Calculations on the nitrogen-on-oxygen substitutional defect in amorphous indium-gallium-zinc oxide (In:Ga:Zn molar ratio of 1:2:1) (O site, pre-defect bonds to Ga of 1.82/1.85/2.09 Å, E_F = E_C, vs. ½N2 and ½O2) with hybrid DFT (HSE06) (remark: a learned potential made the glass; not checked against measurements, and a related check on crystals missed; one site in one model; includes a lasting rearrangement of the glass) yield a formation energy (charge +1) of 4.55 eV. With hybrid DFT (HSE06), we obtain for HfOsGe (space group P-62m) (geometry optimized at the r²SCAN level) a product ρλ of resistivity and mean free path (constant mean free path, along a) of 44.2 ×10⁻¹⁶ Ω m², a product ρλ of resistivity and mean free path (constant mean free path, along c) of 7.36 ×10⁻¹⁶ Ω m² and a product ρλ of resistivity and mean free path (constant mean free path, from the conductivity's mean over directions) of 16.6 ×10⁻¹⁶ Ω m².